Calculated properties

[r²SCAN] marcasite-type iron diselenide, (100) face, 11.8 Å film: work function = 4.66 eV
[GGA-PBEsol] Sn2Co2Th (P4/nmm, No. 129), (100) face, 6.6 Å film: work function = 4.15 eV
[GGA-PBE] η2-AlCu (C2/m), (100) surface, 15.9 Å film: work function = 4.00 eV
[GGA-PBE] MoCrCN (P3m1, No. 156), (11-20) face, 4.2 Å film (remark: doubtful): work function = 4.33 eV
[optB88-vdW] Ti3CN2 (P-3m1, No. 164), (10-10) face, 10.5 Å film: work function = 4.12 eV
[GGA-PBEsol] ReTe2 (Pa-3), (001) surface, 13.1 Å film: work function = 4.63 eV
[r²SCAN] V2CSi (R-3m, No. 166), (11-20) face, 5.7 Å film: work function = 3.93 eV
[rSCAN] Co3Nb (P6_3/mmc, No. 194), (0001) face, 8.3 Å film: work function = 5.14 eV